Computed values

HSE06 gives BiPoI in P3m1 a computed band gap E$_{g}$ of 1.1 eV. r²SCAN+rVV10 gives Rb$_{3}$Au$_{3}$Bi$_{2}$ in R-3m a shear modulus G of 10 GPa and a modulus of elasticity of 25 GPa. r2SCAN gives Eu$_{2}$InN in Cmcm a V/N of 23 Å^3/atom. r²SCAN+U gives BaLaBiMnO$_{6}$ in P-1 a largest atom-resolved magnetic moment of 2.80 Bohr magnetons, a magnetisation μ$_{0M}$ of 0.00 T and a magnetic energy difference ΔE = E$_{other}$ − E$_{FM}$ (lowest-energy other order) of -15.3 meV per magnetic atom. r²SCAN+rVV10 gives BeNiCl in P4/nmm a formation energy per atom of -0.3 eV/atom. r2SCAN predicts that anhydrous zinc sulfate (ZnSO$_{4}$) in P3$_{1}$21 has a formation energy per atom of -1.6 eV/atom. Experiment gives ZnSO4 (Pnma) a formation enthalpy of -233.4 kcal/mol, or -1.687 eV/atom (291 K). r2SCAN gives KLuTa$_{2}$O$_{7}$ in I-4m2 a magnetic moment of 0.0 μB/atom. PBE predicts that AuVS$_{2}$ in P6$_{3}$/mmc has a formation energy per atom of -0.7 eV/atom. r2SCAN gives U$_{3}$B$_{2}$N$_{2}$ in P-6m2 a formation energy per atom of -1.0 eV/atom. r²SCAN+rVV10 gives lead tetrafluoroberyllate (PbBeF$_{4}$) in P2$_{1}$/m a formation energy per atom of -3.1 eV/atom. an optimally tuned hybrid (PBE-based) predicts that LaCO in C2/m has a tuned fraction of short-range exact exchange of 33.5 % and a spread of the WF selected for tuning of 2.02 Å². r²SCANh gives Si2SeS3 in P21 a magnetic moment of 0.0 μB/atom. HSEsol predicts that Be$_{3}$Se$_{2}$S in Cmc2$_{1}$ has a V/N of 16 Å^3/atom. r2SCAN predicts that Rb$_{2}$Fe$_{3}$Si$_{2}$O$_{9}$ in P-3m1 has a V/N of 13 Å^3/atom. HSE06 predicts that rubidium hexafluorobismuthate (RbBiF$_{6}$) in R-3 has a computed band gap E$_{g}$ of 5.9 eV. RPBE against the same mixture gives Hf$_{2}$Pd$_{3}$ in P4/mmm (compare: mixture) a RPBE reaction energy for formation from the competing phases of 94 meV/atom.